First-principles data

r²SCAN predicts that Ti6Sn2P [P-62m] has a nearest neighbours (Ti–P) of 2.46 Å and a nearest neighbours (Ti–Sn) of 2.79 Å.

r2SCAN+rVV10 gives C13H19NO3 [P-1] a nearest neighbours (H–O) of 0.97 Å, a nearest neighbours (H–N) of 1.01 Å, a nearest neighbours (C–H) of 1.08 Å, a nearest neighbours (C–O) of 1.25 Å and a nearest neighbours (C–C) of 1.38 Å.

r2SCAN+rVV10 predicts that Ba5SnI4 [I4/m] has a nearest neighbours (Ba–Sn) of 3.36 Å and a nearest neighbours (Ba–I) of 3.51 Å.

r2SCAN+rVV10 gives PaOBr [R-3m] a nearest neighbours (Pa–O) of 2.29 Å and a nearest neighbours (Pa–Br) of 3.07 Å.

r²SCAN gives MnRuSn4 [I422] a nearest neighbours (Mn–Ru) of 2.72 Å and a nearest neighbours (Ru–Sn) of 2.84 Å.

r2SCAN+U predicts that Na2CeYF8 [I-4m2] has a nearest neighbours (Y–F) of 2.29 Å, a nearest neighbours (Ce–F) of 2.39 Å and a nearest neighbours (Na–F) of 2.42 Å.

r²SCAN gives Y2Ru3Si5 [Ibam] a nearest neighbours (Ru–Si) of 2.37 Å and a nearest neighbours (Y–Si) of 2.96 Å.

r²SCAN predicts that Zr4PdAl [I422] has a nearest neighbours (Pd–Al) of 2.60 Å and a nearest neighbours (Zr–Pd) of 2.91 Å.

r²SCAN gives Mn3Fe13 [Amm2] a nearest neighbours (Fe–Fe) of 2.41 Å and a nearest neighbours (Mn–Mn) of 2.49 Å.

r²SCAN gives Li4PbCrO6 [C2] a nearest neighbours (Cr–O) of 1.84 Å, a nearest neighbours (Li–O) of 1.96 Å and a nearest neighbours (Pb–O) of 2.14 Å.

r2SCAN+rVV10 predicts that Cs2AgYCl6 [Fm-3m] has a nearest neighbours (Y–Cl) of 2.62 Å, a nearest neighbours (Ag–Cl) of 2.70 Å and a nearest neighbours (Cs–Cl) of 3.76 Å.

r²SCAN gives CaAu6Bi2 [P3m1] a nearest neighbours (Au–Au) of 2.80 Å, a nearest neighbours (Au–Bi) of 3.22 Å and a nearest neighbours (Ca–Au) of 3.29 Å.

r2SCAN+rVV10 gives Rb3SmBi2Te6 [C2/m] a nearest neighbours (Bi–Te) of 3.16 Å, a nearest neighbours (Sm–Te) of 3.16 Å and a nearest neighbours (Rb–Te) of 3.63 Å.

r2SCAN+rVV10 gives RbMo3Te3 [P63/m] a nearest neighbours (Mo–Mo) of 2.64 Å, a nearest neighbours (Mo–Te) of 2.82 Å and a nearest neighbours (Rb–Te) of 3.71 Å.

r²SCAN gives Hf3RhC [Cmcm] a nearest neighbours (Hf–C) of 2.28 Å and a nearest neighbours (Hf–Rh) of 2.73 Å.

r²SCAN gives NaZnInF4 [P21/m] a nearest neighbours (Zn–F) of 1.90 Å, a nearest neighbours (In–F) of 2.02 Å and a nearest neighbours (Na–F) of 2.22 Å.

r²SCAN predicts that KH4C2PO6 [P21] has a nearest neighbours (H–O) of 1.03 Å, a nearest neighbours (H–C) of 1.09 Å, a nearest neighbours (C–O) of 1.23 Å, a nearest neighbours (P–O) of 1.50 Å and a nearest neighbours (K–O) of 2.70 Å.

r²SCAN gives La2MgNi3As4 [P-4m2] a nearest neighbours (Ni–As) of 2.38 Å, a nearest neighbours (Mg–As) of 2.59 Å and a nearest neighbours (La–As) of 3.16 Å.

r²SCAN gives Ba5Pd6Ge6 [Im-3m] a nearest neighbours (Ge–Ge) of 2.50 Å, a nearest neighbours (Pd–Ge) of 2.66 Å, a nearest neighbours (Ba–Pd) of 3.32 Å and a nearest neighbours (Ba–Ge) of 3.44 Å.

r²SCAN predicts that NaLi2Rh3O6 [C2/m] has a nearest neighbours (Rh–O) of 2.04 Å, a nearest neighbours (Li–O) of 2.18 Å and a nearest neighbours (Na–O) of 2.26 Å.

r²SCAN gives Ba2PdPoO6 [Fm-3m] a nearest neighbours (Pd–O) of 2.04 Å, a nearest neighbours (Po–O) of 2.16 Å and a nearest neighbours (Ba–O) of 2.97 Å.

r²SCAN gives Mg3Au4Zn4 [Immm] a nearest neighbours (Au–Zn) of 2.61 Å and a nearest neighbours (Mg–Au) of 2.74 Å.

r²SCAN predicts that CrCo2Os [Cmcm] has a nearest neighbours (Co–Co) of 2.50 Å, a nearest neighbours (Co–Os) of 2.54 Å and a nearest neighbours (Cr–Co) of 2.55 Å.

r²SCAN gives LiLaPu2N4 [Cmcm] a nearest neighbours (Li–N) of 1.95 Å, a nearest neighbours (Pu–N) of 2.24 Å and a nearest neighbours (La–N) of 2.57 Å.